Simulation summary

CuIn2LiSe4 [I-4] by r2SCAN -> heat of formation -0.80 eV/atom
D03 CoFe3 by r2SCAN -> heat of formation -0.11 eV/atom
Ca3Li4N6Si2 [C2/m] by r2SCAN -> heat of formation -1.16 eV/atom
Cs3O4 [Fdd2] by r2SCAN+rVV10 -> heat of formation -1.13 eV/atom